Simulation summary

Fe4YAs2 [No. 58]
functional: r²SCAN
total magnetic moment per atom: 1.50 μ_B/atom

Y2CoAlO6 [P21/m]
functional: GGA-PBE
total magnetic moment per atom: 0.00 μ_B/atom

Mg2ScAlTe5 [P3m1]
functional: r2SCAN+rVV10
volume: 30.6 Å^3/atom

VUC2 [No. 62]
functional: r2SCAN+rVV10
calculated bandgap energy: 0.00 eV